Simulation summary

SnPb5Se6 (space group No. 10); PET-OMat-S (machine-learned potential); E_f: -0.54 eV atom⁻¹
Sn2SSe3 (space group P-1), sheet, 2 layers; optB88-vdW; calculated E_g^dir: 0.910 eV
AlIn3O6 (space group No. 187); PBEsol (remark: doubtful); direction-averaged hole mass m_h (harmonic mean): 4.568 m_e
Pb2KRbI6 (space group No. 146), Se substitutional on I (site 1 of 2), 1 in 18; HSE06; calculated widest band gap in the vicinity of the Fermi level: 1.598 eV; calculated gap between the highest occupied and lowest unoccupied levels: 0.812 eV; maximum spin magnetic moment on a single atom: 0.751 μ_B
Al6Fe (space group No. 63), Pt substitutional on Fe, 1 in 4; WC; electronic density of states near the Fermi level (within about 0.4 eV): 0.370 states/eV per atom
VMo2TaS8 (space group Pmm2), In substituting for Mo (site 2 of 2), 1 in 4; r2SCAN+rVV10; electronic density of states near the Fermi level (within about 0.4 eV): 0.460 states/eV per atom
BiPd2Te3 (space group No. 164), I substitutional on Te, 1 in 18; PBEsol; electronic density of states near the Fermi level (within about 0.4 eV): 0.490 states/eV per atom
Sc3AsSe (space group No. 11); HSE06; calculated band-gap energy: 0.00 eV